DFT results

Formula; Space group; System; Theory; Density of states within about 0.2 eV of the Fermi level [states/eV per atom]
Mg5Zn; P4/mmm; (110) surface, 6.7 Å film; r²SCAN; 0.472
SrCuIn3; I4mm; (100) surface, 6.7 Å film; optPBE-vdW; 0.599